Computed values

Formula	Space group	Case	Theory	Remark	Result
bare Ru(0001)	-	adsorbed product of the step EtSH → SEt* + H* (EtSH dissociates at a bond to H), coverage 0.99 per nm²	r²SCAN on r²SCAN+rVV10 geometries	the product may have lower forms	Φ_(surface+adsorbate) 4.12 eV
the product complex of the gas-phase protolysis CoCp(CO)2 + HI → CoI(CO)2 + CpH	-	singlet	PBE0-D3(BJ)//ωB97X-D3(BJ)	not checked against measurements	H − H(separated reactants) at 298 K -27.3 kJ/mol
Al7BN8	Cm	Zn on Al's site, an ordered alloy, on the 4b site with 4 N neighbours at a mean 1.90 Å	DFT-r2SCAN	-	distance between Zn and its nearest neighbor N in the +3 charge state 1.84 Å; off-center displacement of Zn (charge state +3) 0.32 Å; distance between Zn and its nearest neighbor N in the +2 charge state 1.87 Å; off-center displacement of Zn (charge state +2) 0.28 Å
a single Pt adatom on Cu(100)	-	-	RPBE	the same calculation in r2SCAN+rVV10 missed its lab check on metal adatoms	ΔE_ads from the free atom (negative = exothermic) -4.388 eV
an isolated pair of neutral Br and Xe atoms	-	lowest electronic state found, head-on collision, by centre-of-mass energy	scalar-relativistic PBE0	not checked against measurements	r_min(E = 1 eV) 2.450 Å; r_min(E = 3 eV) 2.204 Å; r_min(E = 10 eV) 1.886 Å; r_min(E = 30 eV) 1.571 Å; r_min(E = 100 eV) 1.236 Å; r_min(E = 300 eV) 0.946 Å
Mo(C6H6)2 adsorbed on Si(100)-(2×1), with one OH and one H on each dimer, and every OH on the same side of the row	-	coverage 0.85 per nm², intact	rev-vdW-DF2//r²SCAN+rVV10	not checked against measurements; the gap nearly closes, so it's sensitive to the cell and method	adsorption energy, negative when adsorption is favourable -0.65 eV
H-free amorphous silicon oxycarbide with 9 at.% C (Si42C10O64 model)	-	reaction Si-C + H2O → Si-OH + H-C of one molecule with one Si-C bond, mean over 3 typical bonds	PBE0-D3(BJ) on r²SCAN+rVV10 geometries	barely checked against measurements; the glass is a bond-switching model; probably about 0.2 eV too low, to judge by coupled cluster on molecules	transition-state energy relative to the gas-phase molecule and pristine glass 2.51 eV; activation barrier ΔE‡ referenced to the molecule's most stable precursor state at the bond 2.43 eV
amorphous In-Ga-Zn-O (In:Ga:Zn = 2:1:2)	-	O atom (bonded to 3 In; 2.79 Å from the defect) at interstitial H (charge -1; as H on metal; nearest metals Ga at 1.7 Å, In at 1.9 Å, In at 3.0 Å, Ga at 3.0 Å and In at 3.2 Å)	HSE06 on r²SCAN geometries	such values missed their lab check; a learned potential made the glass; usually not the lowest form at this charge	¹⁷O C_Q 3.86 MHz
silylated amorphous SiO2 at coverages of 2.1 nm⁻² for OSi(CH3)3 and 2.1 nm⁻² for OH	-	band of the antisymmetric deformation of CH3 bonded to Si (18 modes per cell), 1.5 nm² cell	DFT-PBEsol	not checked against measurements; one small patch, and a learned potential made the glass	infrared intensity per cell for polarization perpendicular to the surface 14 km/mol
I⁻ + CClBrI⁺ ion-pair channel of gas-phase CClBrI2 under electron impact	-	-	CCSD(T)//ωB97X-D3(BJ)	not checked against measurements	E_th (thermochemical, 0 K) 6.42 eV
perovskite SrTiO3 with 1 Bi_Sr and 1 Na_Sr substitutions in 4 formula units	-	lowest arrangement found, stress-free, space group Pm	DD-PBE0 on r²SCAN+rVV10 geometries	not checked against measurements	calculated E_g 3.84 eV
4H-SiC(0001), with one H on each top Si atom	-	etch step (*C)3SiH + HF(g) + HF(g) → (*C)3SiF + HF(g) + H2(g) (HF replacing H, with a second HF as the proton's relay), 0.98 nm² cell	HSE06-D3(BJ)//r²SCAN+rVV10	on the hexagonally stacked one of this polytype's two terraces	calculated energy gap E_g of the thin slab with its surface states prior to the reaction 3.44 eV; HOMO level of the slab before the etch step (E_vac = 0) -6.51 eV; lowest unoccupied level of the slab relative to the vacuum level before reaction -3.07 eV; calculated thin-slab energy gap at the reaction saddle point, taking surface states into account 3.39 eV; calculated thin-slab band gap including surface states after the reaction step and removal of any gaseous product 3.42 eV; highest occupied eigenvalue of the reacted slab, referenced to the vacuum level, with no gas-phase products present -6.71 eV
zircon (ZrSiO4)	-	V_Si, charge -4, atom: Zr with 8 O at 2.01 to 2.60 Å, 2.7 Å from the defect	HSE06 ΔSCF on r²SCAN geometries	such values missed their lab check, which had only other elements	Zr 3d XPS chemical shift relative to the defect-free host -1.93 eV
Sr-doped monoclinic Hf0.5Zr0.5O2 (P21/c) with Sr on 3.12% of cation sites and charge-compensating vacancies on 1.56% of O sites	-	clamped to the polar phase's (111) plane at +2% biaxial strain, in its own lowest orientation, one quasi-random Zr16Hf15SrO63 cell	r²SCAN+rVV10	-	volume/cation 33.81 Å^3; half the trace of the in-plane stress tensor (tensile positive) -2.0 GPa
gas-phase dissociative ionization e⁻ + Te(SiMe3)Cl → TeCl + SiMe3⁺ + 2 e⁻	-	-	PBE0-D3(BJ)//ωB97X-D3(BJ)	not checked against measurements	E_th (thermochemical, 0 K) 9.07 eV
a-Si3N4 slab terminated by NH2 (4.3 nm⁻²) and NH (4.3 nm⁻²)	-	inhibitor layer of benzenethiol (bound by PhSH + NH2* → C6H5S* + NH3), 1.16 nm² cell	r²SCAN+rVV10	this method missed its lab check on layers' densities and losses; one patch of a glass that a learned potential made; the slab has a lower form; this layer may not form	areal density at saturation (limit: no sites left, or further molecules bound more than 0.6 eV less strongly than the first) 3.4 molecules per nm²
amorphous InGaZnO4 with an OH coverage of 6.9 nm⁻²	-	etch step HF(g) → F (on 1 In) + H (on 1 O) (HF splitting its H-F bond, starting over Zn and O), 1.16 nm² cell	rev-vdW-DF2//r²SCAN+rVV10	not checked against measurements; one patch of a glass that a learned potential made; the surface is metastable, as it has a lower form	reaction barrier with respect to the adsorbed reactant 0.22 eV; ΔE_TS (relative to the separated reactants) -0.55 eV; barrier height for the reverse reaction 0.18 eV
Mo(110) with one threefold-site O atom per two top-layer Mo atoms (2×1 periodicity)	-	Cl atom (bonded to 3 Mo of the surface) of reacted SiCl4 (split into Cl3Si (on O) and Cl (on Mo)), coverage 0.89 per nm²	PBEsol ΔSCF on r²SCAN+rVV10 geometries	not checked against measurements; other products may be lower	Cl 2p3/2 core-level shift (CLS) from Cl bound to Si in gas-phase SiCl4 after conversion to the vacuum scale by adding the adsorbate-free surface's work function -2.35 eV
alpha-Al2O3	-	Au_i, net spin 0 μB at charge +1 and 1 μB at charge 0, in a metastable form at charge 0	HISS	one charge is never the lowest (negative U); it has rearranged away from the named sites; from an extrapolated curve; such barriers missed their lab check, and real ones can be far lower	electron capture barrier E_b (classical, CCD, initial charge state q = +1) 0.01 eV; Marcus electron-capture barrier, q = +1 0.05 eV
CaNi2Si2	I4/mmm	(100) top surface, current in that plane and perpendicular to [010], single crystal with fully diffuse surfaces	r²SCAN + a Boltzmann size-effect model	not checked against measurements; its bulk resistivity comes from a calculation that missed its lab check	thin-film resistivity at 295 K and 5 nm thickness 19.9 μΩ-cm; thin-film resistivity at 295 K and 10 nm thickness 16.0 μΩ-cm; thin-film resistivity at 295 K and 20 nm thickness 13.9 μΩ-cm
gas-phase reaction NiF2 + H2 → NiHF + HF	-	-	CCSD(T)//PBE0-D3(BJ)	not checked against measurements; the program warned about an electronic state; a large T1 diagnostic	ΔrH(298 K) 71.6 kJ/mol
wurtzite GaN	P63mc	Ga on N's site, net spin 1 μB at charge +3 and 2 μB at charge +2, in a metastable form at charge +2	HISS	one charge is never the lowest (negative U); one vibration describes it poorly; such values missed their lab check	S (q = +3, from the q = +2 geometry) 39; effective vibrational quantum ħΩ at charge +3 along the generalized coordinate Q between charge states +3 and +2 22 meV; S (q = +2, from the q = +3 geometry) 93; effective vibrational quantum ħΩ at charge +2 along the generalized coordinate Q between charge states +3 and +2 16 meV; spectral width of the emission at T = 0 K (e⁻ capture, initial q = +3) 0.36 eV
HfAs2	Pnma	r2SCAN structure, axes b < a < c	PBEsol + Boltzmann transport with a constant mean free path	the same calculation in r2SCAN missed its lab check; a component's sign depends on the scattering that is assumed; so anisotropic that a polycrystal's value can lie far from the mean	ordinary R_H at 295 K (H ∥ a, low-field limit, negative if electron-like) 61.8 ×10⁻¹⁰ m³/C; ordinary Hall effect (OHE) coefficient in a weak b-axis magnetic field at 295 K (negative for electrons) -75.3 ×10⁻¹⁰ m³/C; ordinary weak-field Hall coefficient at 295 K with the field along the c axis (negative for electron-like carriers) -18.3 ×10⁻¹⁰ m³/C; directionally averaged low-field Hall coefficient R_0 at T = 295 K -10.6 ×10⁻¹⁰ m³/C
Cl_Si substitutional defect at the coincidence-site interface of tetragonal-phase MoSi2(110) and Ti-terminated TiN(111)	-	one solute atom per 0.71 nm², matched at 4:9 surface cells, rotated by 0.1°, TiN strained by 0.9% and 0.6%	DFT-r2SCAN	not checked against measurements; an idealized interface, with no sites tried inside the TiN; the conductor would break within itself first	E_seg at the TiN fracture surface vs. a bulk MoSi2 substitutional site (negative = bound) -6.54 eV